Calculated properties

| Formula | Symmetry | Functional | Bulk modulus K [GPa] |
|---|---|---|---|
| Sc2MgAu4Zn | R-3m | DFT-r2SCAN | 114 |
| SrMg4Al | Pmma | DFT-r2SCAN | 34 |
| Pd2GeSi | P21/m | DFT-r2SCAN | 147 |
| Sc4GeSbTe2 | P2/m | DFT-r2SCAN | 70 |